Calculations on Ru(CH2C(CH)CH2)(C6H6) adsorbed on Ru(0001) precovered with 12.6 O per nm² (lateral cell area: 1.59 nm²) with r2SCAN+rVV10//rev-vdW-DF2 (remark: the same calculation in rev-vdW-DF2 missed its lab check on clean surfaces) yield a formation energy with Ru(s), CH4(g) and H2(g) as reference states of 12.20 eV and a change in E_ads with respect to the pristine surface (positive = less strongly bound) of 2.68 eV.

With PBEsol on HSE06 geometries, we obtain for boron on the silicon site (BSi) in hafnon (hafnium silicate) (charge +1, spin 1, about C2v symmetry, nucleus: B with 4 O at 1.41 to 1.55 Å, part of the defect, 1.55 Å from the atom with the most spin) (remark: a lower, rearranged state exists; another electronic state than HSE06's) an isotropic hyperfine parameter a for ¹¹B of -12.7 MHz, a dipolar hyperfine coupling T of ¹¹B (A∥ = a_iso + 2T) of -0.82 MHz, an e²qQ/h for ¹¹B of -1.01 MHz and a Voronoi spin population of the atom of -0.025 electrons.

With rev-vdW-DF2, we obtain for a single Pt atom adsorbed on a suspended 2H-MoSe2 monolayer (remark: not checked against measurements) a zero-charge defect formation energy, bulk fcc platinum reservoir of 2.94 eV.

With ωB97M-V/SMD//B3LYP-D4, we obtain for the first intermediate in the aqueous cleavage of the Ga-P bond of Ga(OH)2(H2O)-PH2 (a cluster model of GaP) by HF (no further explicit waters, etchant at 1 mol/L, a path on which the metal first binds the new group; at this point: with the bond whole and a new group other than water on the metal) a Ga-P WBO (bond to leaving group) of 0.96, a q_IAO(central Ga) of 1.16 e, an IAO charge q(P) of the leaving atom of -0.21 e and a Wiberg index of the Ga–F bond just formed of 0.56.